Simulation summary

SrH2(001) (Pnma) covered by HfGe2(010) (Cmcm), lattice match 3 by r²SCAN+rVV10 → shortest interfacial contact distance 1.68 Å, interface dipole potential 2.00 eV
CaZn2As2 (P-3m1) by DFT-HSE06 → valence-band Nv*K* at the HSE06 level 0.9, hole mass mh along the lowest-mass direction with the HSE06 hybrid functional 0.28 m_e, mh* in the heaviest direction (HSE06) 0.51 m_e, minimum vertical separation between the two highest valence bands near the VBM (HSE06) 0.05 eV, assured HSE06 complexity factor for holes 0.9, assured HSE06 hole DOS effective mass 0.31 m_e
BaMg2P2(0001) (P-3m1) covered by YSi2(101) (I41/amd), lattice match 3 by r²SCAN+rVV10 (remark: this method failed a lab check: work of separation) → work of interfacial separation 1.15 J/m^2
Pmmn CuTe(001) on P-3m1 CaMg2Sb2(0001) by r²SCAN+rVV10 (remark: this method failed a lab check: work of separation) → work of interfacial separation 0.462 J/m^2
C2/m CoGe(100) on Pna21 BeSiN2(120) by r²SCAN+rVV10 with HSE06 band edges (remark: this method failed a lab check: a barrier's change between two metals on one substrate) → Ec − EF at the interface 3.53 eV, EF − Ev at the interface 2.97 eV
La3TaO7(110) (Cmcm) covered by Al(111) (Fm-3m), lattice match 4 by r²SCAN+rVV10 with HSE06 band edges (remark: this method failed a lab check: a barrier's change between two metals on one substrate) → Ec − EF at the interface 1.86 eV, EF − Ev at the interface 3.07 eV
Cs2P3(111) (Fmmm) covered by Cu(111) (Fm-3m) by r²SCAN+rVV10 (remark: this method failed a lab check: work of separation) → work of interfacial separation 0.737 J/m^2
LaP(100) (Fm-3m) covered by Ag(100) (Fm-3m) by r²SCAN+rVV10 with HSE06 band edges (remark: this method failed a lab check: a barrier's change between two metals on one substrate) → Ec − EF at the interface -0.419 eV, EF − Ev at the interface 0.493 eV
AuBr(001) (P42/ncm) covered by Cu(111) (Fm-3m) by r²SCAN+rVV10 with HSE06 band edges (remark: this method failed a lab check: a barrier's change between two metals on one substrate) → Ec − EF at the interface 1.27 eV, EF − Ev at the interface 1.23 eV
ThO2(110) (Fm-3m) covered by Cu3TaS4(110) (P-43m) by r²SCAN+rVV10 with HSE06 band edges → ΔEv (film relative to the substrate) 1.47 eV, ΔEc (film relative to the substrate) -1.71 eV
lithium niobate-type LiNbO3(11−20)–Bi(0001) interface by r²SCAN+rVV10 (remark: this method failed a lab check: a work of adhesion's change between two substrates) → work of separation (WoS) 0.330 J/m^2, metal–substrate work of adhesion Wa (not exceeding 2σ_metal) 0.327 J/m^2, equilibrium contact angle 87.0 deg
AgLaOS(001) (P4/nmm) covered by MgO(100) (Fm-3m), lattice match 2 by r²SCAN+rVV10 with HSE06 band edges → ΔEv (film relative to the substrate) -2.46 eV, ΔEc (film relative to the substrate) 1.84 eV